DFT results

- RuAl [Pm-3m], free-standing 0.78 nm thick (111) film, 9 atomic layers, both faces Al-terminated, with 6.5 H atoms/nm² adsorbed in an ordered layer on the top face, 300 K, current along [10-1]: RPBE on rescaled r2SCAN geometries (remark: not checked against measurements) ballistic conductance per width (Fermi level shifted by -0.2 eV) 7.12 G₀/nm, ballistic conductance per width (Fermi level shifted by -0.1 eV) 7.23 G₀/nm, ballistic conductance per width (Fermi level shifted by +0.1 eV) 6.12 G₀/nm, ballistic conductance per width (Fermi level shifted by +0.2 eV) 6.28 G₀/nm
- LuSi [Cmcm], exactly stoichiometric: r2SCAN + transition-state theory with r2SCAN vibrations (remark: this method missed its lab check on diffusion in compounds; a lower path may exist) Arrhenius activation energy at 300 °C of the net-transport (not tracer) diffusivity of Si (along c) 2.97 eV, log10 of the net-transport (not tracer) diffusivity of Si in cm²/s at 100 °C (along c) -41.2, log10 of the net-transport (not tracer) diffusivity of Si in cm²/s at 300 °C (along c) -27.2, log10 of the net-transport (not tracer) diffusivity of Si in cm²/s at 400 °C (along c) -23.3, prefactor of the net-transport (not tracer) diffusivity of Si (along c) 0.08 cm²/s, activation volume of the net-transport (not tracer) diffusivity of Si (along c) 0.92 atomic volumes
- Mg on the Ni site at the Σ3 (112)[1-10] symmetric tilt grain boundary of CsCl-type NiAl, number of solute atoms per unit GB area = 1.24 nm⁻²: r2SCAN + Landauer transport (remark: this method missed its lab check on pure metals' clean boundaries; may not be converged) specific resistance added to the clean boundary's 0.038 fΩ m², specific resistance 0.329 fΩ m², mean electron reflection probability 25.6 %, Landauer conductance per area 0.7791 ×10¹⁵ S/m²
- interstitial O at the coincidence interface of B20 CoSi(001) with TiN(001), A = 0.77 nm² per solute, coincidence lattice of 4:9 surface meshes, azimuthal rotation 0°, TiN strained by -2.4% and -2.4%: PBEsol (remark: not checked against measurements; an idealized interface, with no sites tried inside the TiN; the interface was relaxed in a higher electronic state) segregation energy from an interstitial site in bulk CoSi (negative if bound) (most stable site) -3.59 eV
- wurtzite AlN with Mg and Zr substituting for 12.5% and 12.5% of all cations, respectively, and confined to every second (0001) plane, Al36Mg6Zr6N48 cell at its equilibrium lattice parameters: r2SCAN+rVV10 (remark: this method missed its lab check) optical permittivity perpendicular to c 4.80, optical permittivity along c 4.93
- amorphous HfO2 with 6.7 F per nm², ligand transfer F* + In(CH3)3 → CH3* + InF(CH3)2, which hands CH3 to a top Hf atom (originally bonded to 5 F and 1 O), 1.19 nm² cell: HSE06-D3(BJ)//r2SCAN+rVV10 (remark: not checked against measurements; one patch of a glass that a learned potential made; the surface is metastable, as it has a lower form) adsorption energy before reaction (negative if bound) -1.19 eV, reaction energy (from the separated reactants to the adsorbed products, before desorption) -0.49 eV, reaction energy (from the separated reactants to the separated products, in the surface's lowest form found) 0.99 eV
- Cu2O(100) with 5.6 bridging OH per nm² (a model of copper's native oxide), reaction AlMe3 → C3H8Al* + H* (by C-H scission; AlMe3 = trimethylaluminium), 1.43 nm² cell, gas at 10 Pa: transition-state theory on r2SCAN+rVV10 (remark: this method missed its lab check on sticking probabilities; a by-product's leaving isn't counted; a lower path may exist; the product can fall back, so it assumes a further step that takes 1 s; with estimated vibrations) log10 of the net rate per site in s⁻¹, ignoring competing reactions (150 °C) -4.3, log10 of the net rate per site in s⁻¹, ignoring competing reactions (250 °C) -4.2, log10 of the net rate per site in s⁻¹, ignoring competing reactions (350 °C) -5.7, log10 of the net rate per site in s⁻¹, ignoring competing reactions (450 °C) -6.8
- intact Hf–O bond near the amorphous HfO2/amorphous In2O3 interface, 1.5 Å into the amorphous HfO2 from interface 2, total charge 0, reaction: Hf-O + H2O → Hf-OH + H-O: r2SCAN (remark: one path at one site in one model; the bonds that change differ from those named; not checked against measurements) forward barrier 0.77 eV, reverse barrier 0.33 eV, reaction energy (final less initial state) 0.44 eV